edge-site SiHF-Si bond of a Si10 cluster model of H-terminated Si(100), oxidized in water by a CH3CO3H + HF mixture, 3 further explicit waters, etchant at 1 mol/L, its parts already together, multistep oxidation by ωB97M-V/SMD//B3LYP-D4 (remark: this method missed its lab check) => gas-phase electronic energy term in the Gibbs free energy barrier ΔG‡ at 25 °C 10.3 kJ mol⁻¹, continuum solvation correction ΔΔG_solv to the free-energy barrier at 25 °C 0.0 kJ mol⁻¹, ΔZPE term of the free-energy barrier ΔG‡ at 25 °C 2.4 kJ mol⁻¹, thermal enthalpy component of the free energy barrier at 25 °C -0.5 kJ mol⁻¹, entropic contribution (−TΔS‡) to the Gibbs free energy of activation at 25 °C 59.5 kJ mol⁻¹
reaction of the HF2⁻ anion with SiH2(GeH3)–GeH3 (model compound for SiGe) that cleaves the Si–Ge linkage in water, no further explicit waters, etchant at 1 mol/L, associative path by ωB97M-V/SMD//B3LYP-D4 (remark: this method missed its lab check; with so few waters the barrier may be far off; ωB97M-V's barriers for Ge and SiGe are far above those from measured etch rates) => gas-phase electronic energy term in the Gibbs free energy barrier ΔG‡ at 25 °C -91.9 kJ mol⁻¹, continuum solvation correction ΔΔG_solv to the free-energy barrier at 25 °C 117.9 kJ mol⁻¹, ΔZPE term of the free-energy barrier ΔG‡ at 25 °C 2.0 kJ mol⁻¹, thermal enthalpy component of the free energy barrier at 25 °C 4.0 kJ mol⁻¹, entropic contribution (−TΔS‡) to the Gibbs free energy of activation at 25 °C 30.2 kJ mol⁻¹